First-principles data

Q: What does r²SCAN give for PrMn₂Si₂C [P4/mmm, #123]?
A: The bulk modulus B is 120 GPa.

Task: estimate the r²SCAN result for Cu₃VTe₃Se [R3m, #160].
Answer: bulk modulus B 36 GPa

Q: What does r²SCAN give for ZrCuGa [P6₃/mmc, #194]?
A: The bulk modulus B is 132 GPa.

Q: What does r²SCAN give for Ba₄Nb₄O₁₁ [P4/mmm, #123]?
A: The bulk modulus B is 162 GPa.

Task: estimate the r²SCAN result for Ag₂CdSiTe₄ [I4̄2m, #121].
Answer: bulk modulus B 45 GPa

Q: What does r²SCAN give for Y3NiAlSe7 [P63]?
A: The bulk modulus B is 57 GPa.

Q: What does r²SCAN give for ThMg2Si2 [P-3m1]?
A: The bulk modulus B is 72 GPa.

Task: estimate the r²SCAN+U result for CuZnW₂O₈ [P1, #1].
Answer: bulk modulus B 130 GPa